Calculated properties

corundum (alumina), complex of substitutional yttrium on the aluminum site and substitutional yttrium on the aluminum site, ground-state structure at each charge state q by HSE06 (remark: the supercell may bias an open shell's anisotropy; a charge isn't stable at this strain; not checked against measurements) → change in defect formation energy at +2% biaxial strain in the (001) plane for charge state -1, with the Fermi level at the VBM -1867 meV
c-boron nitride, boron on the nitrogen site, charge +3, spin 1/2, about C1 symmetry, nucleus: N with 5 B at 1.58 to 1.71 Å, 1.7 Å from the atom with the most spin by PBEsol on HSE06 geometries (remark: this charge is never the stable one) → a_iso(¹⁴N) 5.76 MHz, ¹⁴N anisotropic hyperfine constant b (A∥ = a + 2b) 1.83 MHz, C_Q(¹⁴N) 2.15 MHz, N↑ − N↓ in the atom's Voronoi cell 0.028 electrons
bare MgO(100), ordered monolayer of the amine C18H39N (R-NH2 → RNH2*, R = octadecyl), 3.25 molecules per nm², 2 per cell by rev-vdW-DF2 (remark: this kind of calculation missed its lab check; such changes were mostly too negative) → work function shift relative to the uncoated surface, from the vacuum potential step in the absence of band bending -1.26 eV
hexagonal La2O3 in P-3m1, interstitial O next to interstitial O, charge -2, on the O site with 6 La at 2.73 Å, atom: O with 1 O at 1.46 Å and 4 La at 2.46 to 3.19 Å, part of the defect by r²SCAN → O Bader charge q (ground state) -0.76 e
SiH(CH3)3 adsorbed on Ru(0001) precovered with 11.8 F per nm², 1.02 nm² cell by rev-vdW-DF2 (remark: this method missed its lab check on clean surfaces) → adsorption energy, with more negative values meaning stronger binding -0.89 eV
rhodium incorporated at one Si lattice site 4.5 Å beneath the IrSi(011) surface (Si-terminated), indices refer to a cell with b < a < c by BEEF-vdW on rescaled rev-vdW-DF2 geometries (remark: the same calculation in rev-vdW-DF2 missed its lab check on pure metals; a whole plane shifted sideways, so it may depend on the slab's size) → energy to replace one silicon atom with rhodium using the elemental solids as reservoirs 3.02 eV
SiMe3(NMe2) adsorbed on bare TaC(100), non-dissociative adsorption, θ = 0.78 nm⁻² by rev-vdW-DF2 → shortest interfacial N-Ta bond, adsorbate N to substrate Ta 2.59 angstrom
Mg-doped polar orthorhombic HfO₂ (Pca2₁) with Mg on 6.25% of cation sites and charge-compensating vacancies on 3.12% of O sites, (001) film, ε_xx = ε_yy = -2%, single SQS cell (Hf₃₀Mg₂O₆₂), lowest unconstrained switching pathway found, 32 f.u. switched by r2SCAN+rVV10 (remark: not checked against measurements) → polarization switching barrier 37.2 meV per formula unit